Calculated properties

compound & symmetry & case & theory & result \\
\hline
Ta₂WCN₂ & Amm2 & [010] axis strained uniaxially by -3% & PBE & longest Ta–neighbour distance in the first coordination sphere 2.186 Å; mean transverse strain ε$_{trans}$ 0.826 % \\
TaRuSi & #46 & -1% biaxial strain parallel to (001) & r²SCAN & longest Ta–neighbour distance in the first coordination sphere 2.839 Å; ε$_⊥$ (normal to the (001) plane) 0.956 % \\